DFT results

[DFT-HSE06] Ti₂MoAl₅ [Pmm2, orthorhombic]: Debye temperature from elastic wave velocities = 579.3 K
[PET-OMat-S (machine-learned potential)] NaAgPbSnCl₆ [R3, rhombohedral]: Debye temperature from elastic wave velocities = 113.6 K
[N12] SrN₃Cl [P2₁/m, monoclinic]: Debye temperature from elastic wave velocities = 341.4 K
[DFT-HSE06] BaAuZn₂ [R3̄m, rhombohedral]: Debye temperature from elastic wave velocities = 159.3 K
[MACE-MPA-0 (machine-learned potential)] Sc₂Sn₂O₇ [C2/m, monoclinic]: Debye temperature from elastic wave velocities = 386.4 K
[DFT-PBEsol] NbTiSi₂ [Pmn2₁, orthorhombic]: Debye temperature from elastic wave velocities = 591.9 K
[DFT-r2SCAN] WAl [P4/nmm, tetragonal]: Debye temperature from elastic wave velocities = 432.3 K
[PET-OMat-S (machine-learned potential)] Hf₄TaW₃Si₄ [I4̄2m, tetragonal]: Debye temperature from elastic wave velocities = 278.1 K